| Crystal | Symmetry | Functional | Remark | Result |
|---|---|---|---|---|
| L21 MnCo<sub>2</sub>Sb | - | DFT (PBE) | - | mean Fermi speed 5.184 10⁵ m/s; largest atomic spin magnetic moment 3.476 μB; direction-averaged ω<sub>p</sub> 4.893 eV; mean ρ<sub>0</sub> × λ over crystal directions 15.48 10⁻¹⁶ Ω m² |
| Al<sub>2</sub>CS | R3m | PET-OMAD-S (machine-learned potential) | without LO-TO splitting | ω<sub>max</sub>(Γ) 726 1/cm |